DFT results

compound  space group  theory  relative mass loss Δm/m0 for the first O2 release step [%]
WAs2O7  No. 4  r2SCAN+U  3.6
Sr8Fe7WO24  No. 221  r2SCAN+U  1.2
K24Ir8O33  No. 42  r2SCAN  0.5
Ag2CoGeO4  No. 7  r2SCAN+U  2.6
K12Ir4O17  Pmm2  r2SCAN  1.1
CoGeTeO6  Cm  r2SCAN+U  3.9
BaSr3Fe2Ti2O12  No. 123  r2SCAN+U  0.7
Bi4CrWO12  C2  r2SCAN+U  0.4
Ba2SrLa2Cu2Ti3O15  No. 7  r2SCAN+U  1.4
CuPaO4  No. 140  r2SCAN  1.3
BaLa3Cu4O12  No. 204  r2SCAN  0.8
AgCuO2  No. 12  r2SCAN  7.9
Ag2BiNbO6  No. 146  r2SCAN  2.6
KBa2IrO6  P21/c  r2SCAN  0.9
WTeO6  No. 148  r2SCAN+U  2.0
LiAg3W2O8  No. 58  r2SCAN+U  1.9
Tl2Ti2O7  Fd-3m  r2SCAN+U  1.4
Sr6CuFe2WO14  No. 5  r2SCAN+U  0.7
Zn2Ni3O8  C2/m  r2SCAN+U  5.5
Ba2LaCu2TaO9  No. 123  r2SCAN  1.8